First-principles data

AlMe3 adsorbed on bare bixbyite Y2O3(111), molecular adsorption, coverage 0.52 nm⁻² by r²SCAN+rVV10 → shortest bond from adsorbate C to surface Y 2.74 angstrom, shortest bond from adsorbate Al to surface O 1.80 angstrom, largest adsorption-induced change in Al-C bond length 0.096 angstrom, largest adsorption-induced change in C-H bond length 0.013 angstrom